Relaxed structures from a DFT study of interstitial H in amorphous In-Ta oxide (In:Ta = 5:1)

They can include metastable forms and reference structures, such as a clean host or a free molecule. Learned potentials proposed many of the starting structures, and made any amorphous part.

A periodic cell (In50O100Ta10), relaxed in r2SCAN:
160
Lattice="12.9351 0 0 0 12.9351 0 0 0 12.9351" pbc="T T T"
O 8.04 4.235 0.034
In 2.246 0.654 0.062
In 3.025 4.461 0.06
In 10.404 8.731 0.092
O 2.03 11.436 0.455
O 2.781 8.106 0.629
O 2.635 2.589 0.704
In 6.876 5.969 0.674
O 12.524 9.298 0.896
O 11.946 11.962 0.852
O 11.577 4.344 0.988
Ta 11.335 0.832 1.135
O 0.293 1.311 1.195
O 0.159 6.311 1.245
O 6.198 8.502 1.241
O 9.624 12.638 1.197
O 9.844 2.232 1.386
O 8.597 6.932 1.391
O 5.957 2.016 1.521
O 7.054 11.89 1.563
In 5.241 0.027 1.674
O 4.34 10.877 1.691
O 2.778 5.405 1.857
In 0.94 8.072 1.944
O 9.819 9.573 1.88
In 4.269 8.85 2.116
O 3.102 0.449 2.2
O 5.81 5.464 2.44
In 11.685 10.521 2.438
In 7.909 8.826 2.47
In 1.777 2.05 2.622
Ta 12.231 4.994 2.591
In 2.456 11.463 2.602
In 5.455 3.475 2.808
In 8.651 11.97 2.906
O 0.778 3.855 2.972
O 2.303 9.261 2.996
O 11.296 1.093 3.106
In 8.943 5.748 3.115
O 10.926 6.443 3.062
O 8.018 3.862 3.317
O 0.489 11.519 3.363
In 9.546 2.356 3.451
O 3.433 3.426 3.639
Ta 2.292 5.255 3.662
O 0.609 6.297 3.706
O 12.551 8.98 3.745
O 5.479 12.623 3.741
O 11.026 3.962 3.764
O 7.581 7.275 3.88
O 5.181 8.804 4.026
O 8.111 10.275 4.015
O 10.68 11.592 3.99
In 5.519 6.724 4.128
O 8.161 0.655 4.244
O 3.502 6.514 4.204
In 12.375 0.018 4.588
O 1.422 1.163 4.599
O 6.059 2.522 4.626
In 11.773 7.389 4.685
In 1.174 9.924 4.821
O 2.985 11.163 4.846
Ta 6.33 0.674 4.989
O 9.06 5.43 5.324
In 9.78 10.332 5.343
In 7.525 3.903 5.448
O 1.88 4.532 5.502
O 9.91 8.227 5.485
In 4.699 10.132 5.499
In 2.961 2.701 5.589
O 9.314 2.644 5.724
O 6.302 5.671 5.757
In 10.71 4.344 5.855
In 8.022 7.212 5.908
O 4.426 0.821 5.981
O 0.487 11.529 6.121
In 2.311 12.722 6.132
O 1.591 8.47 6.215
O 5.945 11.601 6.244
O 11.829 6.241 6.387
O 11.471 0.513 6.511
O 8.909 11.72 6.654
In 9.331 0.796 6.76
O 12.243 3.518 6.809
O 11.341 9.96 6.803
O 6.907 0.884 6.912
O 3.901 6.722 6.965
O 4.231 3.386 7.051
In 0.648 5.101 7.083
O 6.955 8.644 7.086
O 1.996 1.673 7.193
O 3.96 9.511 7.406
O 7.053 3.755 7.512
In 5.153 5.149 7.512
In 10.643 8.06 7.512
Ta 2.717 7.923 7.601
In 7.427 10.644 7.595
Ta 5.192 0.121 7.685
In 12.861 1.763 7.667
O 8.88 6.904 7.804
Ta 12.372 11.224 7.895
O 3.424 12.291 7.908
O 1.432 6.624 8.311
O 0.59 12.707 8.415
O 1.309 3.877 8.725
O 8.922 9.472 8.697
O 9.019 1.603 8.8
In 3.202 2.768 8.769
O 0.219 9.899 8.866
O 6.045 11.687 8.872
Ta 7.992 3.243 9.015
O 6.281 6.259 8.95
Ta 7.521 7.717 8.979
O 10.96 11.842 9.015
O 5.005 1.266 9.186
O 9.286 4.482 9.168
O 11.479 7.28 9.162
O 4 4.661 9.44
In 4.531 9.924 9.409
O 11.997 1.927 9.54
O 3.1 8.26 9.566
O 6.388 9.055 9.794
In 2.133 12.688 9.755
In 1.986 5.385 9.99
In 10.504 0.711 10.205
In 10.165 6.071 10.269
In 9.71 10.445 10.332
O 2.342 1.755 10.376
O 6.823 3.556 10.426
In 12.63 8.461 10.423
O 8.545 7.319 10.459
O 3.696 11.531 10.475
In 5.416 5.389 10.792
In 5.573 12.878 10.841
O 9.215 12.311 11.01
In 0.333 2.302 11.11
O 0.97 6.919 11.126
O 11.084 4.502 11.271
O 11.461 9.962 11.382
O 1.39 9.418 11.456
O 0.811 12.892 11.463
O 3.334 6.141 11.589
O 1.137 4.189 11.709
Ta 2.708 8.034 11.66
O 4.333 9.097 11.67
O 7.11 0.944 11.807
O 6.277 6.896 11.901
O 11.179 7.216 11.876
O 6.164 11.107 11.91
In 6.616 8.989 12.031
O 8.648 9.734 12.135
O 11.229 1.643 12.172
In 12.553 5.63 12.328
In 0.217 10.949 12.429
O 4.321 0.189 12.594
In 6.591 2.762 12.582
O 5.149 4.309 12.623
In 3.966 10.979 12.557
In 8.062 12.071 12.713
In 9.997 3.549 12.766
